DFT results

With RPBE, we obtain for wurtzite AlP (space group P63mc) a calculated band gap of 2.03 eV. Experiment gives AlP (F-43m) a band gap of 2.5 eV (0 K).
Calculations on pyrite-type TiO2 (space group Pa-3) with HSE06 yield a calculated band gap of 2.84 eV. Experiment gives TiO2 (phase not stated) a band gap of 3.1 eV (298 K).
Calculations on the (0001) face of D019 MoRh3 (space group #194) (film thickness 8.7 Å) with PBEsol yield a calculated band gap of 0.00 eV.
Calculations on a two-dimensional (2D) nanosheet of TiPt2S2Se4 with revPBE yield a calculated band gap of 0.64 eV.